AuGaS₂ (Ibam, no. 72) by r2SCAN+D3(BJ) → mean electron mass 0.26 m_e
CsRb3Pd2H4 (Amm2) by N12 → hole mass (harmonic mean over directions) 2.242 m_e, shear modulus (Hill average) 6.25 GPa, Young's modulus (Hill average) 15.99 GPa, highest zone-centre vibration of the computed cell 1642 cm⁻¹, energy of mixing from Cs2PdH2 and Rb2PdH2 in the I4/mmm structure 4.644 meV/atom, Poisson's ratio (Hill average) 0.279
Ni₅Ge (100) surface (C2/m, no. 12), 3.7 Å thick film by HSE06 (remark: doubtful: the run may have ended in a false, metastable or unconverged electronic or spin state) → work function 3.86 eV
rhombohedral Ba₂BiTaO₆, neutral interstitial O (Oᵢ), 40-atom host supercell, chemical potentials taken from the elemental phases by optB88-vdW (remark: doubtful: it includes the strain energy of another functional's geometry) → defect formation energy 0.71 eV
Hf₂Nb₂TaTi₃C₈ (P1, no. 1) by PBEsol → density of states within about 0.4 eV of the Fermi level 0.269 states/eV per atom, highest zone-centre vibration of the computed cell 742.7 cm⁻¹, energy of mixing from HfNbTi2C4 and HfNbTa2C4 in the C2/m structure -11.93 meV/atom
Pt₄Si (100) surface (P4/nmm, no. 129), 5.9 Å thick film by HSEsol → work function 5.45 eV
Nb₃S (Pm3̄n, no. 223) by M06-SX → calculated band gap 0.00 eV
Mg₃ZnSi₄N₈ (C2, no. 5) by PET-OMat-S+D3(BJ) (machine-learned potential) → bulk modulus 182 GPa
Ru₃PtGeSi₃ (P4mm, no. 99) by HSE06 (remark: doubtful: it includes the strain energy of another functional's geometry) → energy of formation -0.54 eV/atom
GaAlNAs (110) surface (Pmn2₁, no. 31), 12.6 Å thick film by PBEsol → ionization energy 5.41 eV
Y2ScIn2 (P4/mbm), (101) surface, 7.6 Å film by r2SCAN+D3(BJ) → density of states within about 0.2 eV of the Fermi level 1.061 states/eV per atom
CaPt2O4 (P42/mmc), neutral Pt vacancy, 28-atom cell by PBEsol → density of states within about 0.4 eV of the Fermi level 0.726 states/eV per atom
Ca4Mg3 (R-3), (10-10) surface, 8.6 Å film by BEEF-vdW (remark: doubtful: it includes the strain energy of another functional's geometry) → surface energy 0.63 J/m2
CoVO₄ (C2/m, no. 12), Hf-on-vanadium substitution (Hf_V), 1-in-6 replacement by r2SCAN+rVV10 (remark: doubtful: the run may have ended in a false, metastable or unconverged electronic or spin state) → calculated gap between filled and empty levels 0.000 eV
In₃Ga₂PSb₄ (R3m, no. 160), Ge-on-Sb substitution (GeSb) (site 2 of 4), 1-in-16 replacement by HSE06 (remark: doubtful: it includes the strain energy of another functional's geometry) → substitution energy 0.82 eV
CeTeCl, (001)-oriented film, ~8 Å thick by PBEsol → lattice constant a 4.406 Å, mean distance to the nearest neighbour 3.056 Å, height between the outermost atoms 6.056 Å